transition-state theory on HSE06-D3(BJ)//r2SCAN+rVV10 predicts that the etch step (*O)3Si(OSi(CH3)3) + H2O(g) → (*O)3Si(OH) + Si(CH3)3(OH)(g) (H2O replacing OSi(CH3)3) on SiO2 (amorphous) with 2.1 × 10¹⁴ OSiMe3/cm² and 2.1 × 10¹⁴ OH/cm² (at the Si that starts bonded to O at 1.59, O at 1.61, O at 1.65 and O at 1.65 Å, whose 1.59 Å bond breaks, 1.45 nm² cell) (remark: r2SCAN+rVV10 missed its lab check on barriers; one patch of a glass that a learned potential made; one site of one small amorphous model) has a log10 of the rate of passage through the TS in s⁻¹ per free site from the gas-phase reactant at 1 Torr and 25 °C of -13.8, a log10 of the rate of passage through the TS in s⁻¹ per free site from the gas-phase reactant at 1 Torr and 250 °C of -7.1, a log10 of the rate of passage through the TS in s⁻¹ per free site from the gas-phase reactant at 1 Torr and 600 °C of -3.4, a log₁₀[k(25 °C)/s⁻¹] for reaction from the adsorbed complex of -8.4, a log₁₀[k(250 °C)/s⁻¹] for reaction from the adsorbed complex of 0.1 and a log₁₀[k(600 °C)/s⁻¹] for reaction from the adsorbed complex of 4.6.